With HSE06 hybrid DFT, we obtain for Sc2InAlN4 (space group Cmmm) a calculated band gap of 2.08 eV.